DFT results

compound; system; method; remark; log10 of the association constant at 25 °C
ligand exchange reaction [In(H2O)6]³⁺ + HO2⁻ → [In(HO2)(H2O)5]²⁺ + H2O in water; ligand, in any protonation state: peroxide; r2SCAN-D4/SMD//B3LYP-D4 with no outer waters; "the same calculation in ωB97M-V/SMD missed its lab check; the method's mean absolute error on like measurements is 8.8 log units"; 19.0
formation of [ZnCl2(H2O)2] from [ZnCl(H2O)5]⁺ and Cl⁻ in aqueous solution with release of 3 H2O; -; r2SCAN-D4/SMD//B3LYP-D4 with no outer waters; "the same calculation in ωB97M-V/SMD missed its lab check; the method's mean absolute error on like measurements is 8.8 log units"; 10.0